We ran DFT-r2SCAN on the (100) surface plane of La2Ni2Zn3Al in No. 8 (terminated by La over ZnAl) and found that its WF is 2.47 eV.

When the (100) surface plane of HfRh4Zn3 in No. 123 (terminated by Rh2Zn2 over HfRh2Zn) is calculated with DFT-r2SCAN, the WF is 4.63 eV.

We ran DFT-r2SCAN on the (111) surface plane of Ag3BiO4 in No. 218 (terminated by Bi over 3 O) and found that its WF is 4.39 eV.

When the (001) surface plane of LaSn in No. 63 (terminated by LaSn over LaSn) is calculated with DFT-r2SCAN, the WF is 3.09 eV.